Calculated properties

Q: What does hybrid DFT (HSE06) give for the random-alloy phase of Ni$_{0.083}$Mg$_{0.917}$Ta$_{2}$O$_{6}$ (P4$_{2}$/mnm, no. 136)?
A: The calculated bandgap is 4.4 eV.

Task: estimate the hybrid DFT (HSE06) result for a random alloy of Ga0.933B0.067N (P63mc).
Answer: calculated bandgap 3.4 eV